We ran HSE06 on Mg3Hg2O5 in R-3m and found that its calculated energy band gap is 1.54 eV.

When BaCaAg$_{2}$As$_{2}$ in P$\bar{3}$m1 (+2% isotropic strain within the (11$\bar{2}$0) plane) is calculated with revPBE0+SOC, the calculated energy band gap is 0.88 eV.

We ran r²SCAN+rVV10 on In3Al2AsSb4 in R3m (at 2 GPa) (remark: doubtful: the gap is so narrow that the bands may be crossed or inverted) and found that its calculated energy band gap is 0.10 eV.

When W$_{7}$Ag in C2/m is calculated with AM05, the calculated energy band gap is 0.00 eV.